Within PBEsol, a nanosheet of InS (uniaxial strain εyy = +1.5%, y in-plane and ⊥ shortest lattice vector) is found to have an electron affinity of 4.53 eV. A nanosheet of ordered WSe0.5Te1.5 (+0.75% in-plane biaxial strain) was studied in PBEsol (remark: doubtful), where its electron affinity equals 4.49 eV. Within r²SCAN, a sheet of ZrSn3S8 (+1.5% uniaxial strain in its plane, at right angles to a shortest lattice vector) is found to have an electron affinity of 5.95 eV. A nanosheet of CdI2 was studied in HSE06@PBE, where its electron affinity equals 3.46 eV. A nanosheet of ZrTiSn2Se8 (with the lattice vectors of ZrTiSn2S8) was studied in HSE06, where its electron affinity equals 4.94 eV. Within LDA, a sheet of HfZrS3Se is found to have an electron affinity of 5.53 eV. A nanosheet of PTeAsSe2 (uniaxial strain εyy = +3%, y in-plane and ⊥ shortest lattice vector) was studied in PW91 (remark: doubtful), where its electron affinity equals 4.43 eV. A nanosheet of Cr4S3OBr4 (+2% in-plane biaxial strain) was studied in PBEsol (remark: doubtful), where its electron affinity equals 5.43 eV. A nanosheet of Bi2Te2Se (+2.4% in-plane biaxial strain) was studied in PBE, where its electron affinity equals 4.95 eV. Within PBE, a sheet of HfZrSn2S8 is found to have an electron affinity of 6.26 eV. A sheet of PbSnO2 (+1.6% biaxial strain in its plane) was studied in WC, where its electron affinity equals 1.92 eV. Within PBEsol, a sheet of BiSb3Se3Te3 is found to have an electron affinity of 4.64 eV. A nanosheet of ordered Hf0.5Zr0.5Se2 was studied in PBEsol, where its electron affinity equals 5.16 eV. A nanosheet of SnBiInTe4 (-0.75% in-plane biaxial strain) was studied in PBE (remark: doubtful), where its electron affinity equals 4.49 eV. A nanosheet of SnBiSbTe4 (uniaxial strain εyy = +3%, y in-plane and ⊥ shortest lattice vector) was studied in LDA, where its electron affinity equals 4.84 eV. Within PBEsol, a nanosheet of NbOBrI (+1.5% in-plane biaxial strain) is found to have an electron affinity of 4.26 eV.